- monoclinic HfO2 in P21/c, Al on Hf's site next to Sc on Hf's site, charge -1, spin 1/2, about C1 symmetry, nucleus: Hf with 7 O at 2.03 to 2.29 Å, 2.12 Å from the atom with the most spin: PBEsol on HSE06 geometries (remark: this charge is never the stable one; the isotropic part lacks core polarization) isotropic ¹⁷⁷Hf hyperfine coupling a -16.2 MHz, axial ¹⁷⁷Hf hyperfine coupling b (A∥ = a + 2b) 0.84 MHz